DFT results

rhombohedral perovskite KNbO$_{3}$, -1% uniaxial deformation along [11-20]; mBJ; computed minimum direct band gap 3.617 eV
Ti$_{3}$MoSe$_{4}$Te$_{4}$ (P3m1); rev-vdW-DF2; calculated density 6.149 g/cm^3; average nearest-neighbor distance ⟨d$_{NN}$⟩ 2.651 Å; a 3.535 Å; c 26.60 Å; mean distance between the titanium site and the 6 closest atoms 2.674 Å